First-principles data

According to r2SCAN+rVV10, a neutral As atom on Si's site in clean Si(001)-2×1, strained by +1.5% in its plane (2.44 nm² cell) (remark: a carrier lies partly on the slab's underside; the reference's carrier lies at the surface, so it depends on that one's depth) has a Hirshfeld charge of the As atom (in the sixth atomic layer) of 0.03 e and a Hirshfeld charge of the As atom (in the ninth atomic layer) of 0.03 e.